DFT results

LaPdPb (P-6m2, no. 187), fixed LaPdGa cell / r2SCAN meta-GGA / density of states within about 0.2 eV of the Fermi energy 0.615 states/eV per atom / average Fermi velocity 4.211 10⁵ m/s
MnPtGa2 (P4/mmm, no. 123) / GGA-PBEsol (remark: not the ground state) / density of states within about 0.2 eV of the Fermi energy 0.537 states/eV per atom / average Fermi velocity 3.798 10⁵ m/s / spin polarisation of the electronic states near the Fermi level -41.13 % / Hill shear modulus 49.11 GPa / Hill-averaged Young's modulus 133.3 GPa / elastic constant C11 271.0 GPa